First-principles data

Calculations on monoclinic AuAgIn2Sn6 (C2, no. 5) with r2SCAN yield a mean density of states in a window of roughly ±0.2 eV centred on E_F of 0.372 states/eV per atom.

With MACE-MPA-0 (machine-learned potential), we obtain for orthorhombic Pb2HfTiO6 (Pmm2, no. 25) a cell volume per atom of 14 Å³ per atom.

With WC, we obtain for KCuH3 (I4/mcm) (remark: doubtful: the cells may differ in a second way, such as a distortion that only some of them made, so their differences needn't come from the stated change; without LO-TO splitting) a highest optical phonon frequency at Γ of 1520 cm⁻¹.

With r2SCAN, we obtain for Sr3Hf2SnO9 (P4/mmm) (+3.6% shear strain between [110] and [001]) an electron effective mass of 0.43 m_0.

With r2SCAN, we obtain for trigonal In2GaP2As (P3m1, no. 156) (remark: doubtful: it includes the strain energy of another functional's geometry) a heat of formation of -0.4 eV/atom.

With PBE+D3(BJ), we obtain for monoclinic SnZnO2 (Pm, no. 6) a heat of formation of -1.2 eV/atom.

With r2SCAN, we obtain for tetragonal Ni9Al2Ge (P4/mmm, no. 123) (+2.25% biaxial strain in the (100) plane) a maximum local spin moment of 0.394 μB.

With PBE, we obtain for tetragonal BaSrRu2O6 (P4/mmm, no. 123) (-1% uniaxial strain along [110]) a lattice parameter a of 3.994 Å, a c-axis lattice parameter of 8.021 Å, a density ρ of 6.788 g/cc, a mean NN distance of 2.154 Å, a shortest bond length from O to its first coordination sphere of 1.981 Å and a largest O–ligand distance in the first coordination shell of 2.029 Å.